Calculated properties

[r2SCAN+rVV10] N/Mo(211) with 4.1 N atoms nm⁻² adsorbed on the originally clean surface, A = 0.97 nm² per surface cell (remark: a rebuilt layer, which a real surface needn't reach; r2SCAN+rVV10's magnetism here may be an artefact): Q_Bader (mean, before modification) of surface Mo that ends up bonded to 1 added N = -0.02 e, mean net atomic charge (Bader) after modification, surface Mo with 1 added N neighbors = 0.33 e, initial mean bond distance to back-bonded Mo neighbours, intact bonds, for surface Mo that takes up 1 added N = 2.690 angstrom, post-modification average Mo–Mo back-bond distance (unbroken bonds) at surface Mo sites with 1 added N = 2.738 angstrom